theta-Al2O3, V_Al-H_i, charge -1, spin 1/2, on the Al site with 4 O at a mean 1.77 Å, about Cs symmetry, nucleus: O with 4 Al at 1.80 to 2.02 Å, 2.61 Å from the atom with the most spin, mean of 2 alike by HSE -> Fermi contact hyperfine coupling a_iso of ¹⁷O -7.22 MHz, anisotropic ¹⁷O hyperfine coupling constant b (A∥ = a + 2b) -5.72 MHz, ¹⁷O NQCC -0.98 MHz, η_EFG 0.63, integrated spin magnetization in the atom's Voronoi volume 0.030 electrons, PAW-sphere s spin population of the atom 0.001 electrons